DFT results

One impact of a neutral 5 eV Cl atom on monolayer hexagonal BN (h-BN), freestanding (at normal incidence, trajectory 0.71 Å from an outermost B and 0.73 Å from an outermost N, 0 K substrate, depths referenced to the uppermost host atom, positive downward, negative above it) was studied in r²SCAN molecular dynamics (remark: one trajectory, not a mean), where its projectile–nearest-atom separation at 1.3 fs equals 3.50 angstrom, its projectile–nearest-atom separation at 13 fs equals 2.88 angstrom, its projectile–nearest-atom separation at 24.7 fs equals 2.26 angstrom, its projectile–nearest-atom separation at 40.2 fs equals 1.67 angstrom, its projectile–nearest-atom separation at 82.1 fs equals 2.82 angstrom and its projectile–nearest-atom separation at 124 fs equals 2.81 angstrom.
One impact of a neutral 25 eV Ar atom on 4H-polytype SiC(0001) with a full layer of H, one on each top Si atom (incident along the surface normal, aim point 0.1 Å from the topmost Si, trajectory 0.10 Å from H (1.5 Å above the top) and 0.10 Å from a top Si, T = 0 K, depth measured down from the topmost host atom (negative above)) was studied in r²SCAN molecular dynamics (remark: one trajectory, not a mean), where its projectile–nearest-atom separation at 1.2 fs equals 2.97 angstrom, its projectile–nearest-atom separation at 7.1 fs equals 2.34 angstrom, its projectile–nearest-atom separation at 13 fs equals 1.78 angstrom, its projectile–nearest-atom separation at 19 fs equals 1.37 angstrom, its projectile–nearest-atom separation at 22.4 fs equals 1.28 angstrom and its projectile–nearest-atom separation at 26.5 fs equals 1.89 angstrom.
Within r²SCAN molecular dynamics, one impact of a neutral 35 eV Ar atom on TiN(100) surface without adsorbates (incident perpendicular to a 0 K slab, targeted 0.1 Å from the middle of the widest opening between the top atoms, undeflected path passing 1.40 Å from one top N atom and 1.58 Å from another, depths positive below and negative above the uppermost host atom) (remark: one trajectory, not a mean) is found to have a projectile–nearest-atom separation at 1 fs of 4.07 angstrom, a projectile–nearest-atom separation at 6 fs of 3.47 angstrom, a projectile–nearest-atom separation at 11 fs of 2.89 angstrom, a projectile–nearest-atom separation at 16.1 fs of 2.35 angstrom, a projectile–nearest-atom separation at 21.4 fs of 1.95 angstrom and a projectile–nearest-atom separation at 26.5 fs of 1.76 angstrom.
Within r²SCAN molecular dynamics, one impact of a neutral 25 eV Xe atom on 1L-MoS2 (perpendicular impact 0.1 Å from the topmost Mo atom, incidence line passing top-layer S atoms at 1.77 Å and 1.80 Å, substrate T = 0 K, depth referenced to the highest host atom, negative values above it) (remark: one trajectory, not a mean) is found to have a projectile–nearest-atom separation at 1.3 fs of 4.12 angstrom, a projectile–nearest-atom separation at 11.6 fs of 3.57 angstrom, a projectile–nearest-atom separation at 22.4 fs of 3.03 angstrom, a projectile–nearest-atom separation at 33.5 fs of 2.58 angstrom, a projectile–nearest-atom separation at 46.4 fs of 2.35 angstrom and a projectile–nearest-atom separation at 69.2 fs of 2.24 angstrom.